According to rev-vdW-DF2, an ordered monolayer of the phosphonic acid C10H6F17O3P (R-PO(OH)2 → RPO3* + H2, R = 1H,1H,2H,2H-perfluorodecyl) on clean Pt(111) (2.5 molecules per nm², 1 per cell) (remark: not checked against measurements) has a reaction energy per molecule (from the uncoated surface and the gas, negative if favourable) of -0.42 eV, a reaction energy per area (from the uncoated surface and the gas, negative if favourable) of -1.0 eV/nm² and a work function of the uncoated surface of 5.99 eV. According to rev-vdW-DF2, an ordered monolayer of the carboxylic acid C3H6O2 (R-COOH → RCOO* + ½ H2, R = ethyl) on clean Ni(111) (3.85 molecules per nm², 1 per cell) (remark: not checked against measurements) has a reaction energy per molecule (from the uncoated surface and the gas, negative if favourable) of -0.97 eV, a reaction energy per area (from the uncoated surface and the gas, negative if favourable) of -3.7 eV/nm² and a work function of the uncoated surface of 5.37 eV. At the BEEF-vdW on rev-vdW-DF2 geometries level, an ordered monolayer of the carboxylic acid C5H10O2 (R-COOH → RCOO* + ½ H2, R = butyl) on bare Rh(111) (4.02 molecules per nm², 1 per cell) (remark: not checked against measurements) shows a reaction energy per molecule (from the uncoated surface and the gas, negative if favourable) of -0.82 eV and a work function of the uncoated surface of 5.36 eV. According to BEEF-vdW on rev-vdW-DF2 geometries, an ordered monolayer of the thiol C10H5F17S (R-SH → RS* + H*, R = 1H,1H,2H,2H-perfluorodecyl, H* on a surface anion) on bare α-Al2O3(1-102) (2.74 molecules per nm², 2 per cell) (remark: not checked against measurements) has a reaction energy per molecule (from the uncoated surface and the gas, negative if favourable) of -1.94 eV. According to BEEF-vdW on rev-vdW-DF2 geometries, an ordered monolayer of C6H6O (R-OH → RO* + H*, R = phenyl, H* on a surface anion) on bare β-Ga2O3(010) (1.46 molecules per nm², 1 per cell) (remark: not checked against measurements; the uncoated surface has a lower, rebuilt form; includes a rearrangement of the surface) has a reaction energy per molecule (from the uncoated surface and the gas, negative if favourable) of -2.42 eV. According to BEEF-vdW on rev-vdW-DF2 geometries, an ordered monolayer of the aminosilane C8H21NSi (O-H* + R-SiMe2(NMe2) → O-SiMe2R* + HNMe2, R = butyl) on m-HfO2(-111) (hydroxylated, terminal OH 2.3/nm², bridging OH 2.3/nm²) (2.29 molecules per nm², 1 per cell) (remark: not checked against measurements) has a reaction energy per molecule (from the uncoated surface and the gas, negative if favourable) of -1.15 eV. At the r²SCAN+rVV10 on rev-vdW-DF2 geometries level, an ordered monolayer of the carboxylic acid C8H8O2 (R-COOH → RCOO* + H*, R = benzyl, H* on a surface anion) on clean Cu2O(111) (3.23 molecules per nm², 1 per cell) (remark: not checked against measurements; a non-stoichiometric surface may be more stable; protons moved, so the layer isn't quite the equation's product; includes a rearrangement of the surface) shows a reaction energy per molecule (from the uncoated surface and the gas, negative if favourable) of -2.02 eV. At the optB88-vdW on rev-vdW-DF2 geometries level, an ordered monolayer of the thiol C6H5F9S (R-SH → RS* + ½ H2, R = 1H,1H,2H,2H-perfluorohexyl) on clean Ir(111) (2.24 molecules per nm², 1 per cell) (remark: not checked against measurements; a thicker slab probably binds a little more strongly) shows a reaction energy per molecule (from the uncoated surface and the gas, negative if favourable) of -2.32 eV. At the optB88-vdW on rev-vdW-DF2 geometries level, an ordered monolayer of the carboxylic acid C13H23F3O2 (R-COOH → RCOO* + ½ H2, R = 12,12,12-trifluorododecyl) on bare NiAl(110) (3.46 molecules per nm², 2 per cell) (remark: not checked against measurements) shows a reaction energy per molecule (from the uncoated surface and the gas, negative if favourable) of -3.02 eV. At the rev-vdW-DF2 level, an ordered monolayer of the phosphonic acid C18H39O3P (R-PO(OH)2 → RPO3H* + ½ H2, R = octadecyl) on clean Nb(110) (4.34 molecules per nm², 1 per cell) (remark: not checked against measurements) shows a reaction energy per molecule (from the uncoated surface and the gas, negative if favourable) of -4.48 eV, a reaction energy per area (from the uncoated surface and the gas, negative if favourable) of -19.5 eV/nm² and a work function of the uncoated surface of 4.68 eV. According to rev-vdW-DF2, an ordered monolayer of the thiol C12H26S (R-SH → RS* + ½ H2, R = dodecyl) on bare ZrN(100) (4.77 molecules per nm², 1 per cell) (remark: not checked against measurements) has a reaction energy per molecule (from the uncoated surface and the gas, negative if favourable) of -2.78 eV, a reaction energy per area (from the uncoated surface and the gas, negative if favourable) of -13.3 eV/nm² and a work function of the uncoated surface of 2.73 eV. According to BEEF-vdW on rev-vdW-DF2 geometries, an ordered monolayer of the carboxylic acid C7HF5O2 (R-COOH → RCOO* + ½ H2, R = pentafluorophenyl) on bare W(110) (4.04 molecules per nm², 2 per cell) (remark: not checked against measurements) has a reaction energy per molecule (from the uncoated surface and the gas, negative if favourable) of -2.29 eV and a work function of the uncoated surface of 5.05 eV. At the r²SCAN+rVV10 on rev-vdW-DF2 geometries level, an ordered monolayer of the sulfonic acid C4H10O3S (R-SO3H → RSO3* + H*, R = butyl, H* on a surface anion) on clean rutile SnO2 (110) surface (4.66 molecules per nm², 2 per cell) (remark: not checked against measurements; sensitive to the slab's thickness; not every molecule is bonded to the surface) shows a reaction energy per molecule (from the uncoated surface and the gas, negative if favourable) of -2.64 eV. At the BEEF-vdW on rev-vdW-DF2 geometries level, an ordered monolayer of the carboxylic acid C19H38O2 (R-COOH → RCOO* + ½ H2, R = octadecyl) on bare Al(111) (4.84 molecules per nm², 1 per cell) (remark: not checked against measurements; a thicker slab binds a little more weakly) shows a reaction energy per molecule (from the uncoated surface and the gas, negative if favourable) of -2.61 eV. At the BEEF-vdW on rev-vdW-DF2 geometries level, an ordered monolayer of the alcohol C4H10O (R-OH → RO* + H*, R = butyl, H* on a surface anion) on clean rutile GeO2 (110) surface (3.74 molecules per nm², 2 per cell) (remark: not checked against measurements; sensitive to the slab's thickness; protons moved, so the layer isn't quite the equation's product) shows a reaction energy per molecule (from the uncoated surface and the gas, negative if favourable) of -1.27 eV. According to optB88-vdW on rev-vdW-DF2 geometries, an ordered monolayer of the carboxylic acid C5H10O2 (R-COOH → RCOO* + ½ H2, R = butyl) on clean Pd(111) (5.09 molecules per nm², 1 per cell) (remark: not checked against measurements; r2SCAN+rVV10's magnetism here may be an artefact) has a reaction energy per molecule (from the uncoated surface and the gas, negative if favourable) of -0.77 eV. According to r²SCAN+rVV10 on rev-vdW-DF2 geometries, an ordered monolayer of the amine C10H6F17N (R-NH2 → RNH2*, R = 1H,1H,2H,2H-perfluorodecyl) on clean RuAl(110) (2.66 molecules per nm², 1 per cell) (remark: not checked against measurements; r2SCAN+rVV10's magnetism here may be an artefact) has a reaction energy per molecule (from the uncoated surface and the gas, negative if favourable) of -2.01 eV and a work function of the uncoated surface of 4.81 eV. According to rev-vdW-DF2, an ordered monolayer of the sulfonic acid C10H5F17O3S (R-SO3H → RSO3* + ½ H2, R = 1H,1H,2H,2H-perfluorodecyl) on clean Ag(111) (2.32 molecules per nm², 1 per cell) (remark: not checked against measurements) has a reaction energy per molecule (from the uncoated surface and the gas, negative if favourable) of -1.37 eV, a reaction energy per area (from the uncoated surface and the gas, negative if favourable) of -3.2 eV/nm² and a work function of the uncoated surface of 4.78 eV. According to rev-vdW-DF2, an ordered monolayer of the phosphonic acid C6H2F5O3P (R-PO(OH)2 → RPO3H* + ½ H2, R = pentafluorophenyl) on clean Mo(110) (4.09 molecules per nm², 2 per cell) (remark: not checked against measurements) has a reaction energy per molecule (from the uncoated surface and the gas, negative if favourable) of -3.21 eV, a reaction energy per area (from the uncoated surface and the gas, negative if favourable) of -13.1 eV/nm² and a work function of the uncoated surface of 4.84 eV. At the r²SCAN+rVV10 on rev-vdW-DF2 geometries level, an ordered monolayer of the thiol C11H25NS (R-SH → RS* + H*, R = 11-aminoundecyl, H* on a surface anion) on clean AlN(10-10) (3.24 molecules per nm², 1 per cell) (remark: not checked against measurements) shows a reaction energy per molecule (from the uncoated surface and the gas, negative if favourable) of -4.07 eV. According to optB88-vdW on rev-vdW-DF2 geometries, an ordered monolayer of the phosphonic acid C7H9O3P (R-PO(OH)2 → RPO3H* + ½ H2, R = benzyl) on clean Ta(110) (3.72 molecules per nm², 2 per cell) (remark: not checked against measurements) has a reaction energy per molecule (from the uncoated surface and the gas, negative if favourable) of -3.80 eV. According to BEEF-vdW on rev-vdW-DF2 geometries, an ordered monolayer of the sulfonic acid C6H6O3S (R-SO3H → RSO3* + ½ H2, R = phenyl) on clean Au(111) (3.43 molecules per nm², 1 per cell) (remark: not checked against measurements; without the herringbone reconstruction) has a reaction energy per molecule (from the uncoated surface and the gas, negative if favourable) of 0.03 eV and a work function of the uncoated surface of 5.37 eV. At the BEEF-vdW on rev-vdW-DF2 geometries level, an ordered monolayer of the amine C4H11N (R-NH2 → RNH2*, R = butyl) on bare tetragonal SrTiO3(001), TiO2-ended (3.3 molecules per nm², 1 per cell) (remark: not checked against measurements) shows a reaction energy per molecule (from the uncoated surface and the gas, negative if favourable) of -1.13 eV. At the optB88-vdW on rev-vdW-DF2 geometries level, an ordered monolayer of the amine C4H11N (R-NH2 → RNH2*, R = butyl) on bare hexagonal La2O3(0001) (4.99 molecules per nm², 2 per cell) (remark: not checked against measurements) shows a reaction energy per molecule (from the uncoated surface and the gas, negative if favourable) of -0.98 eV.